Simulation summary

r²SCAN predicts that heavily vanadium-doped SiGe (F-43m, 1.5×10²¹ dopant atoms/cm³ on 6.25% of the germanium sites) (ordered alloy, periodic array of neutral dopants, at the undoped r2SCAN lattice, no spin-orbit coupling) (remark: not checked against measurements) has a mean energy of the majority-spin V d level in the valence band (above the valence band edge) of -0.57 eV, a bottom of the majority-spin V d level in the valence band (above the valence band edge) of -1.66 eV, a top of the majority-spin V d level in the valence band (above the valence band edge) of -0.12 eV, a filling of the majority-spin V d level in the valence band of 97 % and a share on V of the majority-spin V d level in the valence band of 55 %.